Computed values

crystal & system & theory & remark & result \\
\hline
the gas-phase dissociation Mn(OH)(CO)3 → Mn(OH)(CO)2 + CO & - & r2SCAN-D4//ωB97X-D3(BJ) & not checked against measurements; a ground state's spin is unsure & D_0 2.06 eV \\
gas-phase dissociative ionization e⁻ + iPr-amd → (CH3)2CHNCNCH(CH3)2⁺ + CH3 + 2 e⁻ & parent molecule: the neutral radical of the N,N'-diisopropylacetamidinato ligand & r2SCAN-D4//ωB97X-D3(BJ) & not checked against measurements & 0 K thermochemical limit for the reaction 9.04 eV \\